DFT results

MgTiGa2 in P4/mmm, Cd substituting for Mg, 1 in 8 by DFT-HSE06 => electronic density of states near the Fermi level (within about 0.4 eV) 0.297 states/eV per atom
Ca6Ag16N in Im-3m, neutral Ca vacancy, 46-atom cell by DFT-r2SCAN => electronic density of states near the Fermi level (within about 0.4 eV) 0.340 states/eV per atom